{"formula": "Co3RhFe2Ga2", "sg": "Fmmm", "xc": "MACE-MPA-0 (machine-learned potential)", "B0 [GPa]": 197}
{"formula": "Ba2HfS4", "sg": "I4/mmm", "case": "biaxially strained by -2.25% in the (001) plane, cell otherwise fixed", "xc": "PBEsol", "remark": "doubtful", "mean clamped-ion dielectric constant": 7.821, "long-wavelength index of refraction (isotropic average)": 2.797}